When albite NaAlSi3O8 is calculated with r2SCAN meta-GGA, the rms displacement at 298 K (Si, a) is 0.079 Å, the rms displacement at 298 K (Si, b) is 0.073 Å, the rms displacement at 298 K (Si, c) is 0.077 Å, the rms displacement at 298 K (O, a) is 0.114 Å, the rms displacement at 298 K (O, b) is 0.105 Å and the rms displacement at 298 K (O, c) is 0.107 Å.
When B1 Cu2 Ga1 S4 (I-4) is calculated with r2SCAN meta-GGA, the rms displacement at 298 K (Cu, c) is 0.108 Å, the rms displacement at 298 K (Cu, perpendicular to c) is 0.106 Å, the rms displacement at 298 K (Ga, c) is 0.081 Å, the rms displacement at 298 K (Ga, perpendicular to c) is 0.084 Å, the rms displacement at 298 K (B, c) is 0.081 Å and the rms displacement at 298 K (B, perpendicular to c) is 0.081 Å.
We ran r2SCAN meta-GGA on Ba2 H4 Pd1 (Pnma) and found that its rms displacement at 298 K (Ba, a) is 0.108 Å, its rms displacement at 298 K (Ba, b) is 0.108 Å, its rms displacement at 298 K (Ba, c) is 0.108 Å, its rms displacement at 298 K (Pd, a) is 0.113 Å, its rms displacement at 298 K (Pd, b) is 0.111 Å and its rms displacement at 298 K (Pd, c) is 0.113 Å.
When sarcopside-type tribasic magnesium phosphate is calculated with r2SCAN meta-GGA, the rms displacement at 298 K (Mg, a) is 0.081 Å, the rms displacement at 298 K (Mg, b) is 0.074 Å, the rms displacement at 298 K (Mg, c) is 0.076 Å, the rms displacement at 298 K (P, a) is 0.067 Å, the rms displacement at 298 K (P, b) is 0.060 Å and the rms displacement at 298 K (P, c) is 0.063 Å.